Simulation summary

Formula	Symmetry	Functional	Density [g/cm³]	Mean distance to the nearest neighbour [Å]	Lattice constant a [Å]	Lattice constant b [Å]	Lattice constant c [Å]	Β of the conventional cell [°]
BaPdSeS	P2₁/m, #11	DFT-r2SCAN	5.411	2.605	6.391	5.733	6.544	114.8